crystal; method; remark; 200 °C forward rate constant, log10(k/s⁻¹); 300 °C forward rate constant, log10(k/s⁻¹); 400 °C forward rate constant, log10(k/s⁻¹); log10 of the reverse reaction rate per site in s⁻¹ at unit coverages and 300 °C
CH3CHCH3* dissociation to CH3CCH3* + H* on the (110) face of the γ phase of TiAl, Al-terminated; harmonic transition-state theory on r2SCAN+rVV10//rev-vdW-DF2; "the same calculation in rev-vdW-DF2 missed its lab check on barriers; the slab's lower magnetic state isn't used"; 2.4; 4.2; 5.6; 5.1